{"compound": "FrSbCl6", "space_group": "No. 15", "method": "r²SCAN+rVV10", "V/N [Å^3/atom]": 29.8}
{"compound": "Cr3Rh2Ir3", "space_group": "Immm", "method": "r2SCAN meta-GGA", "V/N [Å^3/atom]": 13.7}
{"compound": "BaMgPdAu", "space_group": "No. 160", "method": "r2SCAN meta-GGA", "occupation n_5p per Ba atom": 6.0, "Ba 5p-band center vs. EF (occupied states) [eV]": -13.85, "occupation n_4d per Pd atom": 9.7, "Pd 4d-band center vs. EF (occupied states) [eV]": -2.55, "occupation n_5d per Au atom": 9.8, "Au 5d-band center vs. EF (occupied states) [eV]": -4.78}
{"compound": "Ir2FeSi", "space_group": "No. 123", "method": "r2SCAN meta-GGA", "magnitude of the Ir spin magnetic moment with spin-orbit coupling [Bohr magnetons]": 0.17, "magnitude of the Fe spin magnetic moment with spin-orbit coupling [Bohr magnetons]": 3.32}
{"compound": "CaCd5O6", "space_group": "No. 12", "method": "HSE06 hybrid DFT", "computed lowest direct bandgap [eV]": 1.70, "computed band gap with SOC [eV]": 1.57}
{"compound": "Na3Ce2CdS6", "space_group": "No. 12", "method": "HSE06 hybrid DFT", "computed lowest direct bandgap [eV]": 0.33}
{"compound": "Cd2GeO4", "space_group": "Fddd", "method": "r2SCAN meta-GGA", "formation energy from the elements [eV/atom]": -1.56}
{"compound": "Rb2VTe2S", "space_group": "No. 2", "method": "r²SCAN+rVV10", "effective mass of electrons at an angle of 10° to [10−1] [m_e]": 1.5, "electron effective mass me* (6° off the b-axis) [m_e]": 3.2, "effective mass of electrons at an angle of 23° to [1−11] [m_e]": 20}
{"compound": "C4H8Cl2NpO3", "space_group": "C2/c", "method": "r²SCAN+rVV10", "elastic tensor component C44 [GPa]": 6.4, "elastic tensor component C55 [GPa]": 10.0, "elastic tensor component C66 [GPa]": 4.5, "elastic tensor component C15 [GPa]": -2.1, "elastic tensor component C25 [GPa]": -3.3, "elastic tensor component C35 [GPa]": -7.0}
{"compound": "KHg2-type SrAl2", "method": "r2SCAN meta-GGA", "absorption cross section per particle volume (C_abs/V) for a small sphere immersed in water, 400 to 700 nm [μm²/μm³]": 10, "absorption cross section per particle volume (C_abs/V) for a small sphere immersed in water, 700 to 1350 nm [μm²/μm³]": 3.7}
{"compound": "CaScMgIn", "space_group": "F-43m", "method": "HSE06 hybrid DFT", "computed band gap Eg [eV]": 0.00}
{"compound": "RbNbOCl4", "space_group": "No. 5", "method": "r²SCAN+rVV10", "electron effective mass me* at 8° from c [m_e]": 1.2, "electron effective mass me* along the b direction [m_e]": 5.9, "electron effective mass at 8° from the normal to the bc plane [m_e]": 12}
{"compound": "Rb4OCl", "space_group": "C2/c", "method": "r²SCAN+rVV10", "V/N [Å^3/atom]": 43.1}
{"compound": "Y2ScMg", "space_group": "No. 123", "method": "r2SCAN meta-GGA", "principal EFG component Vzz at the Mg site [×10²¹ V/m²]": -0.43, "quadrupole asymmetry parameter for magnesium": 0.00, "unsigned quadrupole coupling constant (QCC) of Mg [MHz]": 2.07, "maximum magnesium nuclear quadrupole resonance (NQR) frequency [MHz]": 0.622}
{"compound": "RbZnInBr4", "space_group": "No. 11", "method": "r²SCAN+rVV10", "average Bader volume of Rb [Å^3]": 28.1, "average Bader volume of Zn [Å^3]": 13.4, "average Bader volume of In [Å^3]": 32.4, "average Bader volume of Br [Å^3]": 38.8}
{"compound": "La8Ru3Ir2", "space_group": "No. 12", "system": "99Ru Mössbauer spectrum", "method": "r2SCAN meta-GGA", "mean IS (vs. metallic Ru) [mm/s]": 0.19}
{"compound": "Ac2MgN2I2", "space_group": "No. 139", "method": "r²SCAN+rVV10 shifted to the HSE06 gap", "refractive index in the long-wavelength limit": 2.34, "ε_inf": 5.50, "index of refraction at 589 nm": 2.46, "long-wavelength birefringence": 0.079, "optical birefringence at 589 nm": 0.093, "direct absorption onset at α = 1 μm⁻¹ [eV]": 2.73}
{"compound": "BaAgZr2F11", "space_group": "No. 88", "method": "r²SCAN shifted to the HSE06 gap", "direct absorption onset at α = 1 μm⁻¹ [eV]": 5.70, "computed energy difference ΔE (absorption onset minus band gap) [eV]": 0.01, "direct absorption onset at α = 10 μm⁻¹ [eV]": 6.68, "589 nm absorption coefficient due to k-conserving transitions [per μm]": 0.00, "ideal solar conversion efficiency of a 0.5 micron thick PV cell without phonon-assisted absorption [%]": 0.0}
{"compound": "C13H9CoN5O5", "space_group": "No. 15", "method": "HSE06 hybrid DFT", "computed band gap Eg [eV]": 3.85}
{"compound": "Ni(N2H4)3(NO3)2", "space_group": "No. 165", "method": "r²SCAN+rVV10", "bulk-to-shear modulus ratio": 4.16, "longitudinal sound velocity vL [km/s]": 5.06, "transverse acoustic velocity [km/s]": 2.16, "mean acoustic wave velocity [km/s]": 2.44, "θD [K]": 368, "minimum lattice thermal conductivity κ_min [W/m-K]": 1.3}
{"compound": "Zr4Fe3Ru", "space_group": "No. 123", "method": "r2SCAN meta-GGA", "V/N [Å^3/atom]": 16.5}
{"compound": "GaV3O8", "space_group": "Cm", "method": "r²SCAN+U shifted to the HSE06 gap", "index of refraction along b at a wavelength of 589 nm": 2.78, "n(589 nm) nearly ⊥ ab": 2.96, "n (λ = 589 nm, E at 3° to a)": 3.20}
{"compound": "La2Y3S4", "space_group": "No. 12", "method": "r2SCAN meta-GGA", "elastic tensor component C11 [GPa]": 117, "elastic tensor component C12 [GPa]": 58.2, "elastic tensor component C13 [GPa]": 51.2, "elastic tensor component C22 [GPa]": 123, "elastic tensor component C23 [GPa]": 38.4, "elastic tensor component C33 [GPa]": 141}
{"compound": "cesium magnesium phosphate (CsMgPO4)", "space_group": "No. 62", "method": "r2SCAN meta-GGA", "average net Bader charge per Cs atom [e]": 0.90, "average net Bader charge per Mg atom [e]": 1.77, "average net Bader charge per P atom [e]": 3.90, "average net Bader charge per O atom [e]": -1.64}
{"compound": "VMn2Pd9", "space_group": "P4/mmm", "method": "r2SCAN meta-GGA", "formation energy from the elements [eV/atom]": -0.34}
{"compound": "Ba2InGa2As4", "space_group": "No. 12", "method": "r²SCAN+rVV10", "reflectivity at 450 nm [%]": 43, "reflectivity at 550 nm [%]": 38, "reflectivity at 633 nm [%]": 36, "reflectivity at 650 nm [%]": 35}
{"compound": "Ti3CTe3", "space_group": "No. 11", "method": "r2SCAN meta-GGA", "density of electronic states at εF [per eV per atom]": 0.37}
{"compound": "ZrPd8In2", "space_group": "No. 12", "method": "r2SCAN meta-GGA", "plasma energy [eV]": 3.54, "Fermi-surface rms average of vF [×10⁵ m/s]": 4.13, "ρλ [×10⁻¹⁶ Ω m²]": 17.9, "minimum plasma frequency [eV]": 3.22, "maximum plasma frequency [eV]": 3.76, "best-axis ρλ [×10⁻¹⁶ Ω m²]": 15.8}
{"compound": "Ti3GaN", "space_group": "No. 221", "method": "r2SCAN meta-GGA", "average net Bader charge per Ti atom [e]": 1.23, "average net Bader charge per Ga atom [e]": -1.63, "average net Bader charge per N atom [e]": -2.06}
{"compound": "Sc4NiIr2", "space_group": "R-3m", "method": "r2SCAN meta-GGA", "absorption cross section per particle volume (C_abs/V) for a small sphere immersed in water, 400 to 700 nm [μm²/μm³]": 18, "absorption cross section per particle volume (C_abs/V) for a small sphere immersed in water, 700 to 1350 nm [μm²/μm³]": 5.4}
{"compound": "Y6Ru5Ag", "space_group": "No. 71", "method": "r2SCAN meta-GGA", "formation energy from the elements [eV/atom]": -0.33}
{"compound": "Sr3MnHf2O9", "space_group": "No. 164", "method": "HSE06 hybrid DFT", "computed band gap Eg [eV]": 4.00}